Computed values

Au4Ag4Sn (space group I4/mmm), (110) surface, 6.3 Å film by r2SCAN meta-GGA → mean nearest-neighbor separation 2.864 Å, film thickness measured between the outermost atomic centers 4.229 Å, min. internuclear distance 2.804 Å
yttrium indium iodide YInI₆ (space group No. 5), sheet, 2 monolayers by r2SCAN meta-GGA → electron affinity (EA) 4.60 eV
cadmium zinc oxide CdZnO₂ (space group No. 36), (110) surface plane, 9.1 Å thick layer by HSE06 hybrid DFT (remark: doubtful: the cells may differ in a second way, such as a distortion that only some of them made, so their differences needn't come from the stated change) → calculated band gap 1.81 eV
Ca₂Ge₃O₈ (space group No. 12) by DFT-LDA → calculated minimum vertical band gap 3.535 eV
SrCoSeO₆ (space group No. 149), (112̄0) surface plane, 9.7 Å thick layer by HSE06 hybrid DFT → calculated band gap 2.60 eV
Mg₅HfAu₆ intermetallic (space group No. 12), (100) surface plane, 20.9 Å thick layer by r2SCAN meta-GGA → mean nearest-neighbor separation 2.820 Å, film thickness measured between the outermost atomic centers 18.76 Å, min. internuclear distance 2.771 Å
Sr₆SiGeN₆ (space group No. 146) by r2SCAN meta-GGA → ρ_calc 4.526 g/cm3, mean nearest-neighbor separation 2.162 Å, a-axis length 9.627 Å, unit-cell edge length c 9.743 Å, mean separation ⟨d⟩ between germanium and its 3 closest neighbors 1.946 Å, mean separation ⟨d⟩ between silicon and its 3 closest neighbors 1.767 Å
Ti₄Ru₅Ga intermetallic (space group No. 123), (110) surface plane, 8.6 Å thick layer by GGA-PBEsol → surface energy γ 2.71 J m-2
Sc₂PAs (space group No. 166), (112̄0) surface plane, 5.6 Å thick layer by HSE06 hybrid DFT (remark: doubtful: it includes the strain energy of another functional's geometry) → surface energy γ 1.69 J m-2
CoCuAl4 (space group P3m1) by HSE06 hybrid DFT → density of states within about 0.4 eV of the Fermi energy 0.328 states/eV per atom, near-E_F spin polarization -13.36 %, largest single-site spin moment (m_max) 1.831 μ_B
indium aluminum arsenide In₂AlAs₃ (space group No. 5) by HSE06 hybrid DFT → formation energy from the elements -0.44 eV atom⁻¹
ZrTa4C5 (space group I4/mmm) by r2SCAN meta-GGA → a-axis length 3.189 Å, unit-cell edge length c 22.50 Å